DFT results

Within HISS, Li on the Hf site in m-hafnium(IV) oxide (net spin 1 μB at charge 0 and 0 μB at charge -1) (remark: the host also self-traps holes; such values missed their lab check) is found to have a vertical emission energy if radiative (hole capture at charge -1) of 0.31 eV and a vertical photoionization energy (hole release from charge 0) of 3.73 eV.